DFT results

| Compound | Space group | System | Theory | Hole mass (harmonic mean over directions) [m_e] | Energy relative to the unstrained cell [meV/atom] | Mean in-plane stress, positive in tension [GPa] | measured |
|---|---|---|---|---|---|---|---|
| Si | C2/m | +3.6% biaxial strain in the (010) plane | DFT-r2SCAN | 0.271 | 32.88 | 6.639 | unstrained Si (Fd-3m): hole mass = 0.5 m_e (density-of-states) |